Q: What does r²SCAN, Reuss's bound at 300 K give for IrCaSi3 (#107)?
A: The bulk modulus (Reuss bound) at 300 K calculated with r²SCAN is 111.8 GPa.

Task: estimate the r2SCAN result for the (101) facet of Ni4SiB (#125) (without spin polarization).
Answer: workfunction 4.88 eV

Task: estimate the HSE06+D3 result for Cd3ZnTe4 (I-42m).
Answer: calculated direct band gap 1.83 eV, calculated band gap including spin-orbit coupling 1.52 eV, D_calc 5.95 g/cm3 and energy above the convex hull of competing phases 2 meV/atom

Task: estimate the HSE06 result for SiC (#173).
Answer: calculated direct band gap 3.38 eV, D_calc 3.20 g/cm3 and energy above the convex hull of competing phases 39 meV/atom
In experiments on SiC (cubic, F-43m), the smallest direct gap is 6.0 eV (300 K). In experiments on SiC (α (hexagonal), P63mc), the density is 3.21 g/cm³.

Q: What does PBEsol give for WC-type RuB?
A: The square-wire resistivity ρ (w = 8 nm, T = 300 K, SOC included) is 10.8 uOhm cm.

Task: estimate the HSE06 result for Sn2ZnO3 (#36).
Answer: atomic volume 17.9 A^3/atom

Q: What does r2SCAN give for the (001) facet of PdB5P7O26 (#3)?
A: The surface formation energy is 0.85 J/m2.

Task: estimate the r²SCAN+rVV10 result for the (1-10) facet of Cs3P3O2F16 (#2).
Answer: ionization potential 6.34 eV

Task: estimate the HSE06 result for Ca2AgBiTe4 (Cmmm).
Answer: calculated direct band gap 1.67 eV

Task: estimate the r2SCAN result for Sn2Mg6NH (#225).
Answer: magnetic moment 0.00 μB per atom

Q: What does r²SCAN+rVV10 give for KPbSb (Pnma)?
A: The D_calc is 5.77 g/cm3 and the cohesion energy is 2.68 eV/atom.

Q: What does HSE06 give for Sr4GeSiB4O14 (#1)?
A: The calculated direct band gap is 6.51 eV.

Q: What does G0W0 with spin-orbit coupling give for Ga3ZnKP4 (#156)?
A: The calculated bandgap energy is 1.81 eV.

Task: estimate the phonons alone in r²SCAN, at 300 K result for Mg2NiZnGeSi (Pmm2) (spin-orbit: if heavy).
Answer: phonon contribution to the electrical resistivity at 300 K at the r2SCAN level, with any spin-orbit coupling (SOC) correction included 11.03 uOhm cm and electron λ_mfp (300 K, r2SCAN, any SOC correction applied) 12.9 nm

Task: estimate the r2SCAN result for ReRuOsB6 (Amm2).
Answer: calculated bandgap energy 0.00 eV

Task: estimate the r2SCAN result for the (012) surface of GdYH2O2 (Pmc21).
Answer: surface formation energy 0.80 J/m2

Q: What does r2SCAN give for the (110) facet of RhCoMgS4 (#74) (without spin polarization)?
A: The surface formation energy is 0.83 J/m2.

Task: estimate the HSE06 result for TlMg2SbO6 (R3).
Answer: calculated direct band gap 3.24 eV

Task: estimate the r2SCAN result for CaB2C16 (#8) (without spin polarization).
Answer: calculated bandgap energy 0.11 eV

Q: What does r²SCAN+U give for MoInO3 (#161)?
A: The D_calc is 6.89 g/cm3 and the energy above the convex hull of competing phases is 38 meV/atom.

Q: What does HSE06 give for Bi2PTe3IBr2 (P31m)?
A: The calculated direct band gap is 1.39 eV.

Q: What does Boltzmann equation in r²SCAN, with Zn's mass set to 28 give for Zn2SiS2 (#44) (temperature: 300, grain: 20, mass of: Zn, mass: 28.0)?
A: The average lattice thermal conductivity at 300 K (BTE, r2SCAN) with the atomic mass of one element changed is 17.97 W/m-K, the phonon thermal conductivity κ_ph in the highest-κ direction at 300 K, from the Boltzmann equation with r2SCAN and a modified mass for one element is 20.76 W/m-K, the lowest directional κ_L at 300 K (r2SCAN, phonon BTE, mass of one element altered) is 15.22 W/m-K, the ratio of maximum to minimum directional lattice thermal conductivity at 300 K from the Boltzmann transport equation with r2SCAN and an altered atomic mass for one element is 1.36, the orientationally averaged lattice thermal conductivity κ_l at 300 K with monoisotopic elements and mass substitution on one species (Peierls–Boltzmann equation, r2SCAN) is 18.37 W/m-K and the mean fractional linewidth ⟨Γ/ω⟩ at T = 300 K from the phonon BTE (r2SCAN, one element assigned a different mass) is 1.11 %.

Task: estimate the r²SCAN+U result for Cu3Ba2O5 (#65).
Answer: shear modulus G 50 GPa and Young's modulus of elasticity 129 GPa

Task: estimate the r2SCAN result for BeZr4B3N2 (#160).
Answer: magnetic moment 0.00 μB per atom

Task: estimate the r2SCAN result for KVMo2Se6 (P-62m).
Answer: D_calc 4.96 g/cm3, energy above the convex hull of competing phases 11 meV/atom and cohesion energy 4.11 eV/atom

Task: estimate the r2SCAN result for Ba3Sc2IrO9 (P-3m1).
Answer: atomic volume 14.5 A^3/atom

Q: What does Boltzmann equation in PET-MAD, on a structure that the potential relaxed and DFT didn't give for InCd2PS2 (#36) (temperature: 300)?
A: The ratio of coherences' conductivity κ_C to total lattice thermal conductivity at 300 K (Boltzmann equation, machine-learned force field) is 1.00 %, the four-phonon scattering fraction for heat-carrying phonons at 300 K (BTE, MLIP) is 25.0 %, the phonon MFP at 50% of cumulative κ_L at 300 K from the Boltzmann transport equation with an MLIP is 185.1 nm, the phonon thermal conductivity along a at 300 K from the BTE with MLIP force constants is 8.69 W/m-K, the κ_lat along the b axis at 300 K from the phonon Boltzmann equation with a machine-learned potential is 10.89 W/m-K and the κ_L,c(300 K) from MLIP + phonon BTE is 12.45 W/m-K.

Q: What does strained cells' levels (r²SCAN, without spin-orbit coupling) give for SnBi2Te4 (#166) (temperature: 600, bands: hse06, carriers: holes, doping: 19)?
A: The deformation potential E_def of the valence band is 6.5 eV.

Task: estimate the a learned potential, on a structure that the potential relaxed and DFT didn't result for Li4BeB3C4 (Pmm2).
Answer: V_MLIP (MLIP-relaxed geometry, not DFT-relaxed) 7.89 A^3/atom, energy of formation ΔE_f from a machine-learned interatomic potential at the geometry optimized with that potential rather than DFT -0.255 eV/atom and energy relative to competing phases from a machine-learning potential, on a geometry optimized with the potential but not with DFT 152 meV/atom

Task: estimate the r2SCAN result for the (100) facet of FeMnSi2 (#4).
Answer: surface formation energy 1.94 J/m2

Q: What does r2SCAN give for Hf2CO (#123)?
A: The spin polarization of the current (negative for minority spin) is 0.00 %, the smallest principal plasma frequency is 6.89 eV, the max. eigenvalue of the ω_p tensor is 7.58 eV, the ρλ figure of merit is 8.4 10⁻¹⁶ Ω m², the ρ × λ (best axis) is 7.4 10⁻¹⁶ Ω m² and the ρ_0λ along the worst transport axis is 9.0 10⁻¹⁶ Ω m².

Task: estimate the r²SCAN+rVV10 result for KGaTe2 (C2/c).
Answer: D_calc 4.31 g/cm3, energy above the convex hull of competing phases 15 meV/atom and cohesion energy 3.06 eV/atom